{"formula": "Ga2Te5", "sg": "Cmc2_1, orthorhombic", "xc": "r²SCAN+rVV10", "remark": "doubtful", "orientationally averaged effective hole mass (harmonic average) [m₀]": 0.495}
{"formula": "In2Al5P2As5", "sg": "Cm, monoclinic", "case": "neutral Al vacancy defect (Vac_Al) (site 1 of 5), supercell size: 42 atoms, reference: pure elements", "xc": "SevenNet-0 (machine-learned potential)", "energy of formation [eV]": 2.52}
{"formula": "SbInSeTe2", "sg": "R3m, rhombohedral", "xc": "LDA (VWN)", "remark": "doubtful: the gap is so narrow that the bands may be crossed or inverted", "theoretical lowest direct bandgap [eV]": 0.210}
{"formula": "ZrS3", "case": "two-dimensional structure", "xc": "r2SCAN meta-GGA", "unit-cell parameter a [Å]": 3.649, "lattice parameter b [Å]": 5.187, "thickness d from the bottommost to the topmost atom [Å]": 5.904}
{"formula": "LaYO3", "sg": "P6/mmm, hexagonal", "case": "(10-11)-oriented surface, 12.1 Å thick film", "xc": "HSE06 hybrid DFT", "average distance from each atom to its closest neighbor [Å]": 2.261, "film thickness (nucleus to nucleus) [Å]": 10.74, "minimum nearest-neighbour distance [Å]": 2.157}
{"formula": "Sr2Ir4InGe3", "sg": "P-4m2, tetragonal", "case": "neutral Ir vacancy defect (Vac_Ir) (site 1 of 3), supercell size: 30 atoms, reference: pure elements", "xc": "BEEF-vdW", "remark": "doubtful: it includes the strain energy of another functional's geometry", "energy of formation [eV]": 1.14}
{"formula": "Ca2GeO4", "sg": "Fddd, orthorhombic", "xc": "HSE06 hybrid DFT", "theoretical band-gap energy [eV]": 5.40}
{"formula": "AuAlS2", "sg": "C2/c, monoclinic", "case": "(001)-oriented surface, 5.8 Å thick film", "xc": "r²SCAN+SOC", "theoretical band-gap energy [eV]": 2.33}
{"formula": "ScVO4", "sg": "Cmcm, orthorhombic", "case": "Sn atom occupying a vanadium lattice site (Sn_V), substituted fraction x = 1/6", "xc": "vdW-DF-C09", "remark": "doubtful: it includes the strain energy of another functional's geometry", "substitution energy E_sub [eV]": 6.91}
{"formula": "Ga2AlAs3", "sg": "R3, rhombohedral", "case": "Si atom occupying an Al lattice site (Si_Al) (site 1 of 2), substituted fraction x = 1/8", "xc": "HSE06 hybrid DFT", "remark": "doubtful", "substitution energy E_sub [eV]": 2.28}
{"formula": "Sn3Se3S", "sg": "P21/m", "case": "sheet, 1 layer", "xc": "optB86b-vdW", "electron affinity (EA) [eV]": 4.71}
{"formula": "Ti5TaIr2", "sg": "P-4m2", "case": "neutral Ti-on-Ta antisite, 32-atom cell, from the pure elements", "xc": "MACE-MPA-0 (machine-learned potential)", "energy of formation [eV]": -0.29}